4H-SiC in P63mc, B on C's site next to interstitial H, 4H polytype, charge -1, spin 1/2, on the quasi-cubic site of C, about Cs symmetry, nucleus: C with 4 Si at 1.87 to 1.89 Å, 3.4 Å from the atom with the most spin, mean of 2 alike by HSE06 (remark: this charge is never the stable one) → carbon-13 contact hyperfine coupling 34.9 MHz, axial component b of the carbon-13 hyperfine tensor (A∥ = a + 2b) 0.40 MHz, ∫(ρ↑ − ρ↓) dV over the atom's Voronoi cell 0.008 electrons, N$_s$↑ − N$_s$↓ in the atom's PAW sphere 0.004 electrons, atomic p spin population ρ$_p$ (PAW sphere) 0.002 electrons
alpha-Al$_2$O$_3$ in R-3c, carbon–vacancy defect pair (C$_{\mathrm{Al}}$–v$_{\mathrm{O}}$), charge 0, spin 1/2, about C1 symmetry, nucleus: C with 2 O at 1.47 Å and 1 Al at 2.23 Å, part of the defect and with the most spin by DD-PBE0 on HSE06 geometries (remark: this charge is never the stable one) → carbon-13 contact hyperfine coupling 256 MHz, axial component b of the carbon-13 hyperfine tensor (A∥ = a + 2b) 84.3 MHz, ∫(ρ↑ − ρ↓) dV over the atom's Voronoi cell 0.764 electrons
Si, tin–carbon defect pair (Sn$_{\mathrm{Si}}$–C$_{\mathrm{i}}$), charge -1, spin 1/2, about Cs symmetry, nucleus: C with 3 Si at 1.76 to 1.79 Å, part of the defect, 1.76 Å from the atom with the most spin by PBEsol on HSE06 geometries (remark: probably depends on the cell's size) → carbon-13 contact hyperfine coupling -0.99 MHz, axial component b of the carbon-13 hyperfine tensor (A∥ = a + 2b) 0.51 MHz, ∫(ρ↑ − ρ↓) dV over the atom's Voronoi cell 0.004 electrons
ZnO, substitutional carbon on the oxygen site, charge 0, spin 1, about C1 symmetry, nucleus: C with 4 Zn at 2.01 to 2.05 Å, part of the defect and with the most spin by HSE06 → carbon-13 contact hyperfine coupling 31.1 MHz, axial component b of the carbon-13 hyperfine tensor (A∥ = a + 2b) -29.4 MHz, ∫(ρ↑ − ρ↓) dV over the atom's Voronoi cell 1.280 electrons, N$_s$↑ − N$_s$↓ in the atom's PAW sphere 0.032 electrons, atomic p spin population ρ$_p$ (PAW sphere) 0.662 electrons
diamond (C), NV center (N$_{\mathrm{C}}$–v$_{\mathrm{C}}$), charge -1, spin 1, about C3v symmetry, nucleus: C with 4 C at 1.53 to 1.55 Å, 2.44 Å from the atom with the most spin, mean of 3 alike by DD-PBE0 on HSE06 geometries → carbon-13 contact hyperfine coupling 13.6 MHz, axial component b of the carbon-13 hyperfine tensor (A∥ = a + 2b) 1.79 MHz, ∫(ρ↑ − ρ↓) dV over the atom's Voronoi cell 0.027 electrons
beta-Si3N4 in P63/m, interstitial C, charge -1, spin 1/2, about Cs symmetry, nucleus: C with 1 N at 1.47 Å and 3 Si at 1.84 to 1.85 Å, part of the defect, 1.47 Å from the atom with the most spin by HSE06 → carbon-13 contact hyperfine coupling -19.8 MHz, axial component b of the carbon-13 hyperfine tensor (A∥ = a + 2b) -2.60 MHz, ∫(ρ↑ − ρ↓) dV over the atom's Voronoi cell 0.028 electrons, N$_s$↑ − N$_s$↓ in the atom's PAW sphere -0.003 electrons, atomic p spin population ρ$_p$ (PAW sphere) -0.002 electrons
wurtzite AlN in P63mc, C on N's site, charge 0, spin 1/2, about Cs symmetry, nucleus: C with 4 Al at 1.93 to 2.03 Å, part of the defect and with the most spin by PBEsol on HSE06 geometries → carbon-13 contact hyperfine coupling 24.6 MHz, axial component b of the carbon-13 hyperfine tensor (A∥ = a + 2b) 47.3 MHz, ∫(ρ↑ − ρ↓) dV over the atom's Voronoi cell 0.533 electrons
A-type La$_2$O$_3$, substitutional carbon on the oxygen site, charge -1, spin 1/2, on the O site with 6 La at a mean 2.73 Å, about D3d symmetry, nucleus: C with 6 La at 2.73 to 2.74 Å, part of the defect and with the most spin by PBEsol on HSE06 geometries → carbon-13 contact hyperfine coupling 27.1 MHz, axial component b of the carbon-13 hyperfine tensor (A∥ = a + 2b) 52.2 MHz, ∫(ρ↑ − ρ↓) dV over the atom's Voronoi cell 0.762 electrons
HfZrO4 in Pc, C on O's site next to a vacancy of O, polar orthorhombic phase, Hf and Zr in alternate (001) planes, charge +3, spin 1/2, on the O site with 1 Hf and 2 Zr at a mean 2.11 Å and the O site with 2 Hf and 1 Zr at a mean 2.11 Å, about C1 symmetry, nucleus: C with 1 O at 1.40 Å, 2 Hf at 2.19 to 2.42 Å and 1 Zr at 2.27 Å, part of the defect and with the most spin by r2SCAN on HSE06 geometries (remark: in a test radical the isotropic part was over 25% off the all-electron value) → carbon-13 contact hyperfine coupling 120 MHz, axial component b of the carbon-13 hyperfine tensor (A∥ = a + 2b) 65.8 MHz
alpha-quartz SiO2 in P3221, C on O's site, charge 0, spin 1, about C1 symmetry, nucleus: C with 2 Si at 1.79 Å, part of the defect and with the most spin by r2SCAN on HSE06 geometries (remark: in a test radical the isotropic part was over 25% off the all-electron value) → carbon-13 contact hyperfine coupling 160 MHz, axial component b of the carbon-13 hyperfine tensor (A∥ = a + 2b) -37.2 MHz